Computed values

Compound, Space group, Case, Functional, Remark, Substitution energy [eV]
ZrPtSSe3, -, "Sn substituting for Zr in a sheet, 1 in 6", PBEsol, -, 2.98
Pb₂GaLiO₆, #162, "substitutional In on the Pb site, 1 in 6", LDA, doubtful: it includes the strain energy of another functional's geometry, -0.21
RuO2, C2/m, "F substituting for O (site 1 of 3), 1 in 24", PBEsol, -, -0.11
Ga₆Cu₄Y, #187, "substitutional Al on the Ga site (12-fold site), 1 in 18", LDA, doubtful: it includes the strain energy of another functional's geometry, -0.14
GaIn₇Te₄Se₄, #6, "substitutional P on the Te site (site 1 of 4), 1 in 8", r2SCAN+D4, doubtful: it includes the strain energy of another functional's geometry, 1.30
Ti2InN, R-3m, "Ga substituting for In, 1 in 7", r2SCAN+SOC, -, -0.27
Al₅GaLa₂, #38, "substitutional Pb on the Ga site, 1 in 4", HSE06, doubtful, 0.64
Mn2FeCo, Pmm2, "Re substituting for Mn (next to 2 Co, 4 Fe and 6 Mn), 1 in 16", SevenNet-0 (machine-learned potential), -, 0.02
Ni₃Ta, #223, "substitutional Nb on the Ta site, 1 in 8", HSE06, -, 0.22
CaGe₂O₅, #2, "substitutional Mn on the Ge site (site 3 of 3), 1 in 8", HSE06, -, 1.64
AlAs (aluminum arsenide), -, "substitutional Cu on the Al site, 1 in 16", LDA, doubtful: it includes the strain energy of another functional's geometry, 2.50
ZrSeTe, #8, "substitutional Sb on the Te site (site 1 of 4), 1 in 12", PET-OMat-S (machine-learned potential), doubtful: it includes the strain energy of another functional's geometry, 1.45
GaCoMo, #216, "substitutional Ir on the Co site, 1 in 8", TM, doubtful: it includes the strain energy of another functional's geometry, 0.10
AuZr, #123, "substitutional Ag on the Au site, 1 in 16", HSE06, -, 0.91
ScGe (scandium monogermanide), #15, "substitutional Sn on the Ge site, 1 in 14", WC, doubtful: it includes the strain energy of another functional's geometry, 0.74
GaAgSr₂, #11, "substitutional Ba on the Sr site (next to 4 Ag and 3 Ga), 1 in 16", PET-OMAD-S (machine-learned potential), -, 0.10
SnTl₂SrCl₆, #146, "substitutional Se on the Cl site (site 2 of 2), 1 in 18", MACE-MPA-0 (machine-learned potential), -, 1.98
SnGe₂Si₉, #8, "substitutional Bi on the Sn site, 1 in 4", r2SCAN+rVV10, doubtful, 1.17
Ta₂PtS₄Se₂, -, "substitutional Br on the Se site in a sheet, 1 in 10", PBEsol, -, 0.05
ZnIr₂Sr, #166, "substitutional Fe on the Ir site, 1 in 16", HSE06, doubtful: it includes the strain energy of another functional's geometry, 0.04
Ba2MgAg3Zn4, C222, "Ga substituting for Zn (site 1 of 3), 1 in 12", PBEsol, -, -0.30
Mn₃Rb₂O₄, #2, "substitutional Zn on the Mn site (site 2 of 2), 1 in 12", HSE06, not the ground state, 0.55
BiPt₂Te₃, #164, "substitutional In on the Bi site, 1 in 6", mBEEF, doubtful: it includes the strain energy of another functional's geometry, -0.26
Mg₂SeI₂, -, "substitutional Te on the Se site in a sheet, 1 in 7", HSE06, -, 0.87